DFT results

- monoclinic Ti2ZrS6 (C2/m): r2SCAN+rVV10 min. optical phonon freq. 25 cm-1, highest Γ-point phonon frequency including LO–TO splitting 384 cm-1
- orthorhombic MgKBr2Cl (Cmcm): r2SCAN+rVV10 min. optical phonon freq. 60 cm-1, highest Γ-point phonon frequency including LO–TO splitting 316 cm-1, total bandwidth of hyperbolic dispersion 167 cm-1